Calculated properties

According to ωB97X-D3(BJ), gaseous SnHBr2 (name: dibromohydridotin) has a zero point energy (ZPE) of 0.214 eV.
At the r2SCAN+rVV10 level, a polar o-phase (Pca21) ZrO2 (111) film with 5 layers of metal ions and vacuum on both sides (polarization along c, fluorine substituted for oxygen 2:1 on both surfaces, 4 O replaced per surface per 46 Å² cell) (remark: not checked against measurements) shows a bulk-normalized polar displacement at the slab center (component along the bulk polarization) of 68 %, a magnitude of the cation off-centring relative to the anions, parallel to the surface, at the centre of the film of 0.201 Å and a polar displacement of cations relative to anions at the film center, toward the positive surface of 0.061 Å.
At the RPBE on rescaled rev-vdW-DF2 geometries level, one nickel atom incorporated on the cobalt sublattice of CoSi2 at 1.9 Å below the Co/Si-terminated (110) face (remark: the same calculation in rev-vdW-DF2 missed its lab check on pure metals) shows a substitution energy (Ni taken from ferromagnetic solid Ni, Co returned to ferromagnetic solid Co) of 0.01 eV and an energy of segregation from the corresponding site 3.8 Å deep to this site (negative if favorable) of -0.04 eV.
At the DFT-HSE06 level, an extra O atom on the surface of free-standing pentagonal monolayer PdSe2 (remark: not checked against measurements) shows a binding energy of the free neutral atom to the sheet (positive if bound) of 2.77 eV.
At the HSE06 on r2SCAN geometries level, the P42/mnm phase of SnO2 containing 1.1×10²¹ tungsten atoms per cm³ in place of 4.17% of its tin atoms (neutral dopants in a periodic supercell, undoped r2SCAN lattice parameters, without SOC) (remark: not checked against measurements; dopant states pin the Fermi level, so the carrier count is an estimate) shows a ΔEV on doping (host-core aligned) of -0.012 eV, a spectral weight retained by the valence band edge of 100 %, a W character of the VBM of 0.0 %, a valence band edge spin splitting (minority minus majority) of 0.000 eV, a shift of the conduction band minimum on doping, referenced to the host atomic cores of 0.042 eV and an unfolded spectral weight of the conduction band minimum of 95 %.
At the DFT-r2SCAN level, the 90° Shockley partial in InP (F-43m) (Burgers vector 1/6⟨112⟩, line along ⟨110⟩, glide plane (111), core structure: glide set, with the double-period reconstruction, dipole array with cores 20 Å apart) (remark: not checked against measurements) shows a minimum bond angle at the In core of 94 degrees, a θ_max at the In core of 139 degrees, a (ΔV/V_bulk)_min of the atomic Voronoi cells at the In core of -4.2 % and a maximum Voronoi volumetric strain of an atom at the In core, relative to bulk of 8.8 %.
At the r2SCAN+rVV10//rev-vdW-DF2 level, the reaction cyclo[CH(SiCl2)CHCHCHCH]* → (Cp)* + SiCl2* on Sc/Si-terminated ScSi(010) (axes c < a < b) (remark: the same calculation in rev-vdW-DF2 missed its lab check; the program warned about an electronic state; the saddle is mainly another motion than the bond's breaking; further bonds break past the saddle) shows a forward activation barrier from the adsorbed reactant of 0.45 eV.
At the CCSD(T)//PBE0-D3(BJ) level, the gas-phase reaction [LiCl]2 → 2 LiCl shows a heat of dissociation at 298 K of 211.4 kJ mol⁻¹.